First-principles data

[LDA] ZrSnSe4 (C2/m, No. 12), [001] axis strained by +2%, remaining dimensions unchanged: electronic density of states near the Fermi level (within about 0.2 eV) = 0.298 states/eV per atom, strain energy = 2.757 meV/atom, σ_uniaxial (tensile > 0) = 1.719 GPa
[PBE] TbN (Fm-3m, No. 225), -1.6% uniaxial deformation along [111] (remark: doubtful): electronic density of states near the Fermi level (within about 0.2 eV) = 1.047 states/eV per atom, spin polarization near E_F = -93.42 %
[WC] LiPdSn2 (Fm-3m, No. 225): electronic density of states near the Fermi level (within about 0.2 eV) = 0.462 states/eV per atom, avg. Fermi velocity v_F = 7.935 10⁵ m/s, VRH shear modulus G = 13.74 GPa, Young's modulus (Voigt–Reuss–Hill average) = 38.95 GPa, second-order elastic constant C11 = 90.35 GPa, second-order elastic constant C12 = 73.62 GPa
[TPSS] MgAg4Cd2Sn (R-3m, No. 166): electronic density of states near the Fermi level (within about 0.2 eV) = 0.269 states/eV per atom
[PBE] ordered Sn0.5Ge0.5 (I-4m2, No. 119), +1% (110) biaxial strain, out-of-plane dimension fixed: electronic density of states near the Fermi level (within about 0.2 eV) = 0.467 states/eV per atom, avg. Fermi velocity v_F = 11.92 10⁵ m/s, strain energy = 1.742 meV/atom, ⟨σ_∥⟩ (tension positive) = 1.253 GPa
[PBE] CTa2 (P-3m1, No. 164), lattice fixed to that of CV2: electronic density of states near the Fermi level (within about 0.2 eV) = 0.348 states/eV per atom, avg. Fermi velocity v_F = 4.809 10⁵ m/s
[PBE] Sr2ZrNbO6 (P4/mmm, No. 123): electronic density of states near the Fermi level (within about 0.2 eV) = 0.203 states/eV per atom
[WC] Ca2TiNbO6 (P4/mmm, No. 123): electronic density of states near the Fermi level (within about 0.2 eV) = 0.197 states/eV per atom